Relaxed structures from a DFT study of the reaction C3H9OSi* + H* → C3H10OSi at a full inhibitor layer of (dimethylamino)trimethylsilane (bound by SiMe3(NMe2) + H* → SiC3H9* + C2H7N; 2.8 per nm²) on hydroxylated wurtzite ZnO(0001), with 5.6 bridging OH per nm²

They can include metastable forms and reference structures, such as a clean host or a free molecule. Learned potentials proposed many of the starting structures, and made any amorphous part.

A slab (C12H48O72Si4Zn64), relaxed in r2SCAN+rVV10 with the first 72 atoms held:
200
Lattice="12.9027 0 0 -6.4513 11.174 0 0 0 30" pbc="T T F"
H -0.041 1.796 6
H 6.411 1.796 6
H -1.653 4.59 6
H 4.798 4.59 6
H -3.266 7.383 6
H 3.185 7.383 6
H -4.879 10.177 6
H 1.572 10.177 6
O -0.044 1.796 6.964
O 3.194 1.811 6.997
O 6.407 1.796 6.964
O 9.645 1.811 6.997
O -1.657 4.589 6.964
O 1.581 4.605 6.997
O 4.794 4.589 6.964
O 8.033 4.605 6.997
O -3.27 7.383 6.964
O -0.032 7.398 6.997
O 3.182 7.383 6.964
O 6.42 7.398 6.997
O -4.883 10.176 6.964
O -1.644 10.192 6.997
O 1.569 10.176 6.964
O 4.807 10.192 6.997
Zn 4.696 0.817 7.592
Zn 11.148 0.817 7.592
Zn 1.662 0.919 7.625
Zn 8.113 0.919 7.625
Zn 3.084 3.61 7.592
Zn 9.535 3.61 7.592
Zn 0.049 3.712 7.625
Zn 6.5 3.712 7.625
Zn 1.471 6.404 7.592
Zn 7.922 6.404 7.592
Zn -1.564 6.506 7.625
Zn 4.887 6.506 7.625
Zn -0.142 9.197 7.592
Zn 6.309 9.197 7.592
Zn -3.177 9.299 7.625
Zn 3.275 9.299 7.625
O 1.54 0.836 9.559
O 7.991 0.836 9.559
O 4.808 0.884 9.586
O 11.26 0.884 9.586
O -0.073 3.629 9.559
O 6.379 3.629 9.559
O 3.196 3.677 9.586
O 9.647 3.677 9.586
O -1.686 6.423 9.559
O 4.766 6.423 9.559
O 1.583 6.471 9.586
O 8.034 6.471 9.586
O -3.298 9.216 9.559
O 3.153 9.216 9.559
O -0.03 9.264 9.586
O 6.421 9.264 9.586
Zn 3.163 1.796 10.166
Zn 9.615 1.796 10.166
Zn 1.551 4.59 10.166
Zn 8.002 4.59 10.166
Zn -0.062 7.383 10.166
Zn 6.389 7.383 10.166
Zn -1.675 10.177 10.166
Zn 4.776 10.177 10.166
Zn -0.034 1.787 10.272
Zn 6.417 1.787 10.272
Zn -1.647 4.58 10.272
Zn 4.804 4.58 10.272
Zn -3.26 7.374 10.272
Zn 3.191 7.374 10.272
Zn -4.873 10.168 10.272
Zn 1.578 10.168 10.272
O 3.124 1.762 12.123
O 9.574 1.763 12.124
O 1.5 4.55 12.131
O 7.95 4.551 12.131
O -0.103 7.349 12.124
O 6.349 7.351 12.124
O -1.726 10.137 12.131
O 4.725 10.139 12.131
O -0.022 1.811 12.232
O 6.429 1.812 12.231
O -1.629 4.599 12.23
O 4.822 4.601 12.23
O -3.247 7.398 12.232
O 3.202 7.399 12.231
O -4.855 10.186 12.23
O 1.596 10.188 12.23
Zn 4.77 0.849 12.676
Zn 11.221 0.851 12.677
Zn 3.157 3.647 12.671
Zn 9.608 3.648 12.671
Zn 1.544 6.436 12.677
Zn 7.996 6.437 12.676
Zn -0.069 9.234 12.671
Zn 6.382 9.235 12.672
Zn 1.564 0.859 12.947
Zn 8.013 0.861 12.948
Zn -1.663 6.446 12.95
Zn 4.787 6.448 12.948
Zn -0.057 3.65 12.972
Zn 6.393 3.651 12.971
Zn -3.283 9.236 12.972
Zn 3.168 9.238 12.971
O 4.756 0.829 14.604
O 11.204 0.833 14.605
O 3.144 3.632 14.596
O 9.593 3.636 14.596
O 1.529 6.415 14.604
O 7.979 6.419 14.604
O -0.081 9.219 14.596
O 6.368 9.223 14.597
O 1.584 0.877 14.941
O 8.032 0.881 14.942
O -1.643 6.463 14.944
O 4.806 6.468 14.942
O -0.051 3.653 15.002
O 6.398 3.658 15.001
O -3.277 9.241 15.002
O 3.172 9.244 15.002
Zn 3.243 1.827 15.294
Zn 9.691 1.832 15.296
Zn 1.627 4.609 15.307
Zn 8.076 4.613 15.307
Zn 0.015 7.414 15.296
Zn 6.466 7.418 15.293
Zn -1.599 10.197 15.307
Zn 4.851 10.2 15.307
Zn -0.194 1.696 15.55
Zn 6.253 1.698 15.555
Zn -1.821 4.505 15.574
Zn 4.632 4.509 15.571
Zn -3.424 7.284 15.556
Zn 3.027 7.285 15.554
Zn -5.045 10.092 15.574
Zn 1.406 10.095 15.571
O 3.02 5.404 16.661
O 9.465 5.41 16.662
O -0.206 10.992 16.662
O 6.244 10.998 16.66
O 4.512 2.556 16.78
O 10.953 2.568 16.781
O 1.284 8.143 16.78
O 7.734 8.151 16.781
H 2.941 5.266 17.608
H 9.382 5.276 17.61
H -0.286 10.853 17.609
H 6.163 10.867 17.609
H 2.306 0.611 17.847
H 0.59 5.283 17.848
H 7.038 5.29 17.848
H -2.635 10.869 17.848
H 8.756 0.618 17.851
H -0.921 6.197 17.856
H 5.529 6.207 17.85
H 3.817 10.88 17.851
Si 4.211 2.132 18.329
Si 10.66 2.143 18.331
Si 0.986 7.72 18.33
Si 7.436 7.727 18.33
C 3.273 0.498 18.355
C 9.723 0.508 18.359
C 0.049 6.085 18.359
C 6.496 6.094 18.357
H 2.173 3.534 18.673
H 8.621 3.541 18.685
H -1.051 9.12 18.677
H 5.4 9.13 18.676
H 0.116 1.43 18.818
H 6.569 1.421 18.825
H -3.111 7.009 18.827
H 3.342 7.003 18.827
C 3.113 3.376 19.209
C 9.565 3.385 19.216
C -0.11 8.964 19.211
C 6.34 8.972 19.212
C -0.647 2.039 19.309
C 5.803 2.029 19.313
H 3.616 4.34 19.334
H 10.066 4.351 19.335
C -3.874 7.622 19.312
C 2.58 7.619 19.311
H 0.392 9.929 19.333
H 6.844 9.936 19.334
H 3.064 0.165 19.376
H 9.515 0.174 19.38
H -0.228 3.042 19.43
H 6.221 3.032 19.437
H -0.155 5.75 19.381
H 6.289 5.76 19.378
H -3.452 8.624 19.43
H 3.003 8.621 19.423
H 2.852 3.018 20.21
H 9.311 3.03 20.219
H -0.368 8.608 20.213
H 6.081 8.616 20.213
H -0.81 1.63 20.31
H 5.637 1.619 20.313
H -4.041 7.217 20.315
H 2.414 7.219 20.315

A slab (C9H38O71Si3Zn64), relaxed in r2SCAN+rVV10 with the first 72 atoms held:
185
Lattice="12.9027 0 0 -6.4513 11.174 0 0 0 30" pbc="T T F"
H -0.041 1.796 6
H 6.411 1.796 6
H -1.653 4.59 6
H 4.798 4.59 6
H -3.266 7.383 6
H 3.185 7.383 6
H -4.879 10.177 6
H 1.572 10.177 6
O -0.044 1.796 6.964
O 3.194 1.811 6.997
O 6.407 1.796 6.964
O 9.645 1.811 6.997
O -1.657 4.589 6.964
O 1.581 4.605 6.997
O 4.794 4.589 6.964
O 8.033 4.605 6.997
O -3.27 7.383 6.964
O -0.032 7.398 6.997
O 3.182 7.383 6.964
O 6.42 7.398 6.997
O -4.883 10.176 6.964
O -1.644 10.192 6.997
O 1.569 10.176 6.964
O 4.807 10.192 6.997
Zn 4.696 0.817 7.592
Zn 11.148 0.817 7.592
Zn 1.662 0.919 7.625
Zn 8.113 0.919 7.625
Zn 3.084 3.61 7.592
Zn 9.535 3.61 7.592
Zn 0.049 3.712 7.625
Zn 6.5 3.712 7.625
Zn 1.471 6.404 7.592
Zn 7.922 6.404 7.592
Zn -1.564 6.506 7.625
Zn 4.887 6.506 7.625
Zn -0.142 9.197 7.592
Zn 6.309 9.197 7.592
Zn -3.177 9.299 7.625
Zn 3.275 9.299 7.625
O 1.54 0.836 9.559
O 7.991 0.836 9.559
O 4.808 0.884 9.586
O 11.26 0.884 9.586
O -0.073 3.629 9.559
O 6.379 3.629 9.559
O 3.196 3.677 9.586
O 9.647 3.677 9.586
O -1.686 6.423 9.559
O 4.766 6.423 9.559
O 1.583 6.471 9.586
O 8.034 6.471 9.586
O -3.298 9.216 9.559
O 3.153 9.216 9.559
O -0.03 9.264 9.586
O 6.421 9.264 9.586
Zn 3.163 1.796 10.166
Zn 9.615 1.796 10.166
Zn 1.551 4.59 10.166
Zn 8.002 4.59 10.166
Zn -0.062 7.383 10.166
Zn 6.389 7.383 10.166
Zn -1.675 10.177 10.166
Zn 4.776 10.177 10.166
Zn -0.034 1.787 10.272
Zn 6.417 1.787 10.272
Zn -1.647 4.58 10.272
Zn 4.804 4.58 10.272
Zn -3.26 7.374 10.272
Zn 3.191 7.374 10.272
Zn -4.873 10.168 10.272
Zn 1.578 10.168 10.272
O 9.58 1.771 12.119
O 7.94 4.537 12.143
O 1.505 4.559 12.132
O -0.109 7.364 12.121
O 6.385 7.352 12.104
O 4.717 10.13 12.132
O -1.727 10.157 12.137
O -0.056 1.847 12.223
O 3.113 1.769 12.152
O -1.624 4.603 12.239
O 4.825 4.588 12.231
O -3.242 7.407 12.231
O 3.194 7.391 12.215
O -4.853 10.161 12.214
O 1.606 10.161 12.227
O 6.44 1.812 12.255
Zn 11.215 0.841 12.679
Zn 4.781 0.853 12.672
Zn 3.147 3.684 12.697
Zn 9.614 3.655 12.684
Zn 1.533 6.444 12.708
Zn 8.013 6.429 12.683
Zn -0.071 9.236 12.689
Zn 6.373 9.225 12.668
Zn 1.486 0.829 12.852
Zn 8.046 0.829 12.913
Zn 4.803 6.468 12.884
Zn -0.038 3.683 13.022
Zn 6.383 3.659 13.005
Zn -1.658 6.453 12.956
Zn -3.275 9.237 12.985
Zn 3.173 9.206 13.003
O 11.21 0.809 14.602
O 4.747 0.912 14.646
O 3.18 3.611 14.646
O 9.582 3.623 14.611
O 8.017 6.393 14.607
O 1.478 6.455 14.613
O 6.384 9.227 14.583
O -0.117 9.29 14.61
O 4.894 6.538 14.824
O 1.477 0.827 14.855
O 8.098 0.805 14.911
Zn 3.089 1.774 14.928
O -1.658 6.487 14.945
O 0.001 3.691 15.038
O 3.195 9.183 15.022
O -3.268 9.285 15.008
O 6.34 3.637 15.106
Zn 9.717 1.819 15.298
Zn 8.07 4.603 15.347
Zn 6.519 7.43 15.283
Zn -0.006 7.461 15.312
Zn 4.854 10.173 15.311
Zn 6.395 1.661 15.422
Zn -1.61 10.255 15.362
Zn 1.694 4.689 15.498
Zn -0.226 1.722 15.566
Zn -1.803 4.519 15.575
Zn 4.581 4.716 15.558
Zn 3.059 7.205 15.618
Zn -3.411 7.294 15.571
Zn 1.429 10.031 15.609
Zn -5.056 10.081 15.578
O 3.11 5.481 16.63
O 9.485 5.382 16.675
O 6.255 10.984 16.662
O -0.267 11.17 16.678
O 10.984 2.547 16.77
O 7.786 8.144 16.768
O 1.165 8.292 16.792
H 9.425 5.238 17.623
H 6.169 10.842 17.609
H -0.344 11.122 17.635
H 7.054 5.288 17.768
H -0.893 6.229 17.77
H 3.83 10.88 17.813
H 8.779 0.63 17.925
H 0.685 5.414 17.929
H 5.531 6.187 17.865
Si 10.718 2.128 18.331
C 6.525 6.073 18.318
Si 7.463 7.701 18.316
Si 0.945 7.83 18.35
C 9.774 0.499 18.371
C 0.034 6.186 18.356
H 5.426 9.102 18.635
H 8.674 3.517 18.727
H 3.163 6.866 18.709
H -1.049 9.275 18.738
H 0.174 1.403 18.773
H -3.075 7.008 18.814
C 9.636 3.371 19.229
C 2.583 7.641 19.219
H 3.145 8.578 19.201
C 6.359 8.945 19.184
C -0.566 2.037 19.266
H -0.133 3.039 19.337
H 10.132 4.342 19.331
H 6.361 5.704 19.335
C -3.851 7.601 19.304
C -0.106 9.093 19.262
H 6.857 9.909 19.325
H 9.622 0.135 19.391
H -0.236 5.871 19.369
H -3.442 8.606 19.447
H 0.427 10.044 19.363
H 9.418 3.02 20.242
H 6.082 8.578 20.176
H -0.704 1.664 20.284
H -4.02 7.177 20.298
H 2.46 7.349 20.265
H -0.355 8.753 20.271
